r2SCAN+rVV10 predicts that the reaction Si-H + H2O → Si-OH + H2 of one molecule with one Si-H bond in hydrogenated amorphous silicon carbonitride (SiCN:H) with 21% H (modelled as Si46N32C26H28) (at one 1.46 Å bond picked as typical, with the attacked Si bonded to 1 H and 3 N, and the leaving H to 1 Si) (remark: the glass is a bond-switching model; this glass's gap and easiest reactions may be those of defects) has a ΔZPE‡ relative to the separated gas molecule and glass host of -0.03 eV and a zero-point vibrational energy correction to ΔE_rxn (from the separated molecule and glass, by-product taken out to the gas phase) of -0.15 eV.
r²SCAN predicts that an O atom (bonded to 1 Ga and 2 Zn; to 2 Ga and 2 Zn without the defect; 2.43 Å from the defect) at interstitial H (charge -1; as a hydroxyl; nearest metals Zn at 2.4 Å, Zn at 2.4 Å, In at 2.6 Å, In at 2.7 Å and In at 2.9 Å) in a-InGaZnO (In:Ga:Zn = 3:1:2) (remark: such values missed their lab check; a learned potential made the glass; the structure isn't a minimum in HSE06; it may ionize in a larger cell; metals trap two of the electrons, and in HSE06 such forms are almost never as stable as charge +1; includes a lasting rearrangement of the glass; the sign means little, as η is near 1) has a ¹⁷O quadrupole coupling constant (C_Q) of -3.43 MHz and an asymmetry parameter η of the electric field gradient tensor of 0.90.
PBE0-D3(BJ)//ωB97X-D3(BJ) gives the gas-phase DEA channel Re(OH)3 + e⁻ → Re(OH)2⁻ + OH (remark: not checked against measurements) a thermochemical threshold at 0 K of 3.24 eV.
scalar-relativistic Hartree-Fock predicts that the isolated neutral Mg–Xe diatomic system (lowest electronic state found, relative to the separated-atom limit) (remark: not checked against measurements) has a V(r = 1.1 Å) of 86.59 eV, a V(r = 1.2 Å) of 62.44 eV, a V(r = 1.3 Å) of 45.93 eV, a V(r = 1.4 Å) of 34.03 eV, a V(r = 1.5 Å) of 25.23 eV and a V(r = 1.6 Å) of 18.68 eV.
ωB97M-V//ωB97X-D3(BJ) gives gaseous CoCpI a 2S+1 (ground state) of 4.
GGA-PBEsol gives N on Ge's site next to Si on Ge's site in diamond-cubic Ge (Fd-3m) (at the measured lattice, charge +1, C3v symmetry) a N–Si bond length at the defect (64-site supercell, single k-point) of 1.915 angstrom.
ωB97M-V//ωB97X-D3(BJ) gives the gas-phase dissociation CuCl(C2Me2)⁺ → Cu(C2Me2)⁺ + Cl (C2Me2: 2-butyne) (remark: not checked against measurements; the double hybrid and the other functionals disagree) a dissociation energy at 0 K of 1.78 eV.
ωB97X-D3(BJ) predicts that gaseous ZnMe(OSiH3)⁻ (doublet, anion of: methyl(siloxo)zinc) has an E_ZPE of 1.699 eV.
ωB97X-D3(BJ) predicts that gaseous Ti(NH2)(NMe2) (name: amido(dimethylamido)titanium) (remark: a structure keeps a stray imaginary mode) has a shortest center-to-ligand Ti-N distance of 1.898 angstrom, a center-to-ligand d_max(Ti–N) of 1.931 angstrom and a θ(N–Ti–N) of 132 °.
transition-state theory on r2SCAN+rVV10 gives trimethylamine adsorbed on clean (0001) surface of ruthenium (1.01 nm² periodic slab, gas held at 10 Pa) a lg θeq for molecular adsorption at 250 °C, with no reactions considered of 0.0.
r²SCAN predicts that a Zn atom (bonded to 4 O; 3.03 Å from the defect) (the lower in coupling of 2 such) at interstitial H (charge -1; as H on metal; nearest metals Ga at 1.6 Å, Zn at 2.6 Å, Zn at 2.9 Å, Zn at 3.0 Å and Zn at 3.0 Å) in a-InGaZnO (In:Ga:Zn = 1:1:4) (remark: such values missed their lab check; a learned potential made the glass; usually not the lowest form at this charge) has a ⁶⁷Zn NMR quadrupolar coupling parameter C_Q of -18.3 MHz and an asymmetry parameter η of the electric field gradient tensor of 0.33.
r²SCAN predicts that an In atom (neighbours O at 2.05, 2.11, 2.15, 2.18 and 2.40 Å; nearest metal In at 2.99 Å; 2.79 Å from the defect) at an O vacancy holding two H (charge +1; as two H on metals; the missing O was bonded to 2 In and 1 Ga; nearest metals Ga at 1.7 Å, In at 2.1 Å, Zn at 3.1 Å, In at 3.3 Å and Zn at 3.3 Å) in a-InGaZnO (In:Ga:Zn = 5:1:6) (remark: a learned potential made the glass; the structure isn't a minimum in HSE06; this method's Ga and In couplings were 30 to 70% too small in two measured radicals; the isotropic part lacks core polarization; this form is never the stable one in HSE06) has a Fermi contact term for ¹¹⁵In of -47.8 MHz, a ¹¹⁵In hyperfine interaction along the principal axis of weakest coupling of -46.0 MHz, a ¹¹⁵In hyperfine coupling tensor principal component (intermediate in magnitude) of -47.1 MHz and a principal value of A(¹¹⁵In) with the largest magnitude of -50.4 MHz.
r2SCAN+rVV10 gives a W atom (in C2H5F4W; bonded to 4 F and C, and to O of the surface) of the adsorbed product of the step O-WF5* + BEt3 → O-WEtF4* + BEt2F (earlier: WF6 binds at O-H and loses F as HF) on α-cristobalite SiO2(101) surface with 4.9 single silanol groups per nm² (adsorbed at a surface density of 0.61 × 10¹⁴ per cm²) (remark: the product may have lower forms) a smallest bonded W–F distance of 1.84 angstrom, a length of the longest tungsten–fluorine bond of 1.91 angstrom, an internuclear distance of the tungsten-carbon bond of 2.12 angstrom, an adsorbate–surface W–O bond length of 1.83 angstrom and a height along the surface normal, measured from the adsorbate-free slab's topmost heavy atom of 1.9 angstrom.
HSE06-D3(BJ)//r2SCAN+rVV10 predicts that the reaction O-H* + Mo(PhEt)2 → O-Mo(PhEt)(PhEt·H)* (Mo(PhEt)2 = bis(ethylbenzene)molybdenum) on amorphous Al2O3 with 7.2 OH per nm² (2.22 nm² cell) (remark: r2SCAN+rVV10 missed its lab check on barriers; a lower path may exist; one patch of a glass that a learned potential made; other bonds change too; the slab has a lower form) has a barrier height measured from the adsorbed state of 1.63 eV and an apparent activation energy relative to the separated reactants of 0.36 eV.
r²SCAN gives an O atom (bonded to 2 In and 1 Ga; 2.40 Å from the defect) at an O vacancy (charge 0; the missing O was bonded to 1 In and 2 Ga; nearest metals In at 1.6 Å, Ga at 1.7 Å, Ga at 2.9 Å, In at 3.1 Å and Zn at 3.4 Å) in a-InGaZnO (In:Ga:Zn = 1:2:1) (remark: not checked against measurements; a learned potential made the glass; includes a lasting rearrangement of the glass; with the core hole its sign may differ) an O 1s binding energy shift without final-state effects, relative to the O average in the defect-free film of 0.51 eV and an initial-state ΔBE(O 1s) vs. the same atom without the defect of 0.04 eV.
rev-vdW-DF2 gives cyclo[CH2CH2CH2CH2CH]* on Al-terminated Al3Ta(110) an adsorbate net charge from Bader charge analysis of -0.75 e, a work-function difference between the surface with and without the adsorbate, one adsorbate per 1.4 nm² of 0.06 eV and a highest harmonic vibrational frequency of the adsorbate of 2989 cm⁻¹.
r²SCAN gives the 10 O atoms (those within 4 Å of the defect) at interstitial H (charge -1; as H on metal; nearest metals In at 1.8 Å, In at 1.9 Å, In at 2.8 Å, In at 2.9 Å and In at 3.5 Å) in non-crystalline In2O3 (remark: not checked against measurements; a learned potential made the glass; usually not the lowest form at this charge; without the cell's charged background, about 0.2 eV higher per unit of positive charge) a site-averaged initial-state O 1s CLBE shift relative to the same sites without the defect of -0.07 eV.
GGA-PBEsol predicts that perovskite-type PbSnO3 (space group R3c, zero stress, pseudocubic axes with a ≤ b ≤ c) (remark: not checked against measurements) has a mean polar displacement Δ_Sn along a of 0.087 angstrom, a b component of the average Sn polar displacement of 0.087 angstrom and an average polar displacement of Sn along c of 0.087 angstrom.
r2SCAN+rVV10//rev-vdW-DF2 gives CuH adsorbate on the aluminum-terminated (001) face of θ-CuAl2 (remark: the same calculation in rev-vdW-DF2 missed its lab check) an energy of formation from Cu(s) and H2(g) of 0.16 eV.
r²SCAN gives substitutional Si (Ni site) at the (110) twin boundary of NiSi in the MnP structure (solute concentration per unit boundary area: 1.47 nm⁻²) (remark: not checked against measurements) a minimum E_seg with respect to an equivalent bulk NiSi site (negative if bound) of -0.44 eV.
RPBE//r2SCAN+rVV10 predicts that the reaction O-H* + Hf(NEtMe)4 → O-Hf(NEtMe)3* + HNEtMe (first ligand exchange) on monoclinic HfO2(001) with a bridging hydroxyl coverage of 7.6 OH/nm² (1.06 nm² surface cell) (remark: r2SCAN+rVV10 missed its lab check on barriers; no saddle was found; the barrier from the intact adsorbed state is unknown) has an effective energy barrier including the desorption step (largest climb from any state to any later state) of 1.30 eV.
RPBE + dilute-defect thermodynamics predicts that Al4Ca (I4/mmm) (0.2 at.% excess Al) (remark: the same calculation in r2SCAN missed its lab check on diffusion in compounds; a lower path may exist) has a Q_eff for basal-plane diffusion via Ca vacancies at 300 °C, E_f + Em of 2.54 eV, an effective activation energy for diffusion in the basal plane via the Al antisite-vacancy pair at 300 °C (formation + migration) of 1.61 eV, a total effective activation energy for diffusion perpendicular to the c axis by vacancy pairs (divacancies) at 300 °C, formation plus migration of 2.24 eV and an effective activation energy for Ca interstitial-mediated diffusion in the basal plane at 300 °C (formation + migration) of 5.24 eV.
ωB97M(2)//PBE0-D3(BJ) predicts that the gas-phase reaction BiMe3 + NH3 → BiMe2(NH2) + CH4 (remark: not checked against measurements; the barrier from the reactants' complex may be much higher) has a ΔH‡ (298 K), one step, relative to separated reactants of 182.6 kJ/mol.
RPBE//rev-vdW-DF2 gives the elementary step W(CO)4* + * → W(CO)3* + CO* on tetragonal WSi2(112) with Si termination (remark: no saddle, as the path falls straight to the products) a barrier along the proposed path, relative to the adsorbed reactant of 0.05 eV.